{"compound": "KPrS2 (10-14) [R-3m] on top of BaTiO3 (11-20) [R3m]", "method": "r²SCAN+rVV10", "work of separation [J/m²]": 0.76, "shortest distance across [Å]": 2.39, "interface dipole [eV]": 0.11}
{"compound": "I-42d CuBSe2(101) on Cmce P(010)", "method": "r²SCAN+rVV10", "work of separation [J/m²]": 0.54, "shortest distance across [Å]": 2.23, "interface dipole [eV]": 0.38}
{"compound": "Ba3P4 (110) [Fdd2] on top of PdSe2 (001) [Pbca]", "method": "r²SCAN+rVV10", "work of separation [J/m²]": 0.71, "shortest distance across [Å]": 2.40, "interface dipole [eV]": -1.79}
{"compound": "PbS (110) [Fm-3m] on top of InOF (101) [Fddd]", "method": "r²SCAN+rVV10", "work of separation [J/m²]": 0.92, "shortest distance across [Å]": 2.37, "interface dipole [eV]": -1.03}